Calculated properties

According to DFT-r2SCAN, FeCoO3 [R-3] has a net magnetic moment of 0.20 μB per atom.

According to EAM (force field), L11 NiCu [R-3m] (at 1.5 GPa) has a volume of 11.3 Å³ per atom.

According to DFT-PBE, Au1 Li1 Zn2 [Fm-3m] (lattice fixed to that of AuScZn2) has an elastic constant C44 of 45.02 GPa and a Poisson's ratio (Hill average) of 0.337.

At the DFT-PBE level, Al4 As3 Sb1 [Pmm2] shows a lowest optical phonon at the zone centre (negative if imaginary) of 69.47 cm⁻¹.

According to PET-MAD-S 1.6 (machine-learned potential), C5 Ge1 Si4 [Cm] has a lowest optical phonon at the zone centre (negative if imaginary) of 212.4 cm⁻¹.

At the optB88-vdW level, Tc2Al [I4/mmm] (-1.5% uniaxial strain along [001]) shows a density of states within about 0.2 eV of the Fermi level of 0.576 states/eV per atom, a mean Fermi velocity of 4.296 10⁵ m/s, an energy relative to the unstrained cell of 1.558 meV/atom and a uniaxial stress, positive in tension of -2.263 GPa.

At the AM05 level, Fe5Rh4Ir [P4/m] shows a net magnetic moment of 2.12 μB per atom.

At the PBE+D3(BJ) level, NaLiNbO2 [P3m1] shows a lattice constant a of 2.904 Å, a lattice constant c of 8.386 Å, a density of 4.198 g/cm³ and a mean distance to the nearest neighbour of 2.102 Å.

According to SevenNet-0 (machine-learned potential), Ba1 O6 Ru2 Sr1 [Fm-3m] ((111) in-plane biaxial strain of -1%) has an energy relative to the unstrained cell of 1.988 meV/atom and a mean in-plane stress, positive in tension of -2.466 GPa.

At the SevenNet-l3i5 (machine-learned potential) level, C1 Hg2 O1 Sr1 [P3m1] shows a volume of 20.4 Å³ per atom.

According to SevenNet-l3i5 (machine-learned potential), bcc wolfram has a shear modulus (Hill average) of 90.49 GPa, a Young's modulus (Hill average) of 248.2 GPa, an elastic constant C11 of 455.5 GPa, an elastic constant C12 of 254.6 GPa, an elastic constant C44 of 84.38 GPa and a Poisson's ratio (Hill average) of 0.371. In experiments on it, the shear modulus is 160.6 GPa (bcc), the Young's modulus is 410 GPa (bcc, 293 K), the C11 is 522.4 GPa (bcc, 298 K), the C12 is 198 GPa (bcc, single crystal, 298 K), the C44 is 151 GPa (bcc, single crystal, 298 K) and the Poisson's ratio is 0.28 (wire).

At the DFT-PBEsol level, Al2 P1 Sb1 [P3m1] shows a formation energy of -0.27 eV per atom.